Within DFT (r2SCAN), C on N's site next to C on Si's site in β-Si3N4 (P63/m) (charge +3, on the N site with 3 Si at 1.73 to 1.74 Å) (remark: such values missed their lab check) is found to have an initial-state N 1s binding-energy shift from the perfect crystal (one atom 3.1 Å from the defect's centre, the 2nd highest in value of 3 sorts there) of 1.35 eV, an initial-state N 1s binding-energy shift from the perfect crystal (one atom 3.1 Å from the defect's centre, the highest in value of 3 sorts there) of 1.77 eV, an initial-state Si 2p binding-energy shift from the perfect crystal (one atom 3.1 Å from the defect's centre) of 1.83 eV, an initial-state Si 2p binding-energy shift from the perfect crystal (one atom 3.2 Å from the defect's centre, the lower in value of 2 sorts there) of 1.30 eV, an initial-state Si 2p binding-energy shift from the perfect crystal (one atom 3.2 Å from the defect's centre, the higher in value of 2 sorts there) of 1.54 eV and an initial-state Si 2p binding-energy shift from the perfect crystal (one atom 3.3 Å from the defect's centre) of 1.79 eV. The Va_O–Al_Si center in Si2N2O (Cmc2_1) (charge -1) was studied in DFT (r2SCAN) (remark: such values missed their lab check), where its initial-state N 1s binding-energy shift from the perfect crystal (one atom 3.4 Å from the defect's centre) equals -0.66 eV. Within DFT (r2SCAN), the O_N–Mg_Al center in AlN (charge 0) (remark: such values missed their lab check) is found to have an initial-state N 1s binding-energy shift from the perfect crystal (one atom 2.5 Å from the defect's centre, the lower in value of 2 sorts there) of -0.68 eV, an initial-state N 1s binding-energy shift from the perfect crystal (one atom 2.5 Å from the defect's centre, the higher in value of 2 sorts there) of -0.55 eV, an initial-state N 1s binding-energy shift from the perfect crystal (one atom 2.6 Å from the defect's centre) of -0.68 eV, an initial-state N 1s binding-energy shift from the perfect crystal (one atom 2.9 Å from the defect's centre) of 0.22 eV, an initial-state N 1s binding-energy shift from the perfect crystal (mean over 2 atoms 3.2 Å from the defect's centre) of 0.20 eV and an initial-state N 1s binding-energy shift from the perfect crystal (mean over 2 atoms 3.6 Å from the defect's centre) of 0.20 eV. The F_N–As_N center in GaN (charge 0) was studied in DFT (r2SCAN) (remark: such values missed their lab check), where its initial-state N 1s binding-energy shift from the perfect crystal (one atom 2.6 Å from the defect's centre) equals 0.09 eV, its initial-state N 1s binding-energy shift from the perfect crystal (mean over 2 atoms 3.2 Å from the defect's centre) equals -0.33 eV, its initial-state N 1s binding-energy shift from the perfect crystal (one atom 3.3 Å from the defect's centre) equals 0.00 eV, its initial-state N 1s binding-energy shift from the perfect crystal (one atom 3.5 Å from the defect's centre) equals 0.38 eV, its initial-state N 1s binding-energy shift from the perfect crystal (one atom 3.9 Å from the defect's centre) equals 0.04 eV and its initial-state N 1s binding-energy shift from the perfect crystal (one atom 4.0 Å from the defect's centre) equals 0.18 eV.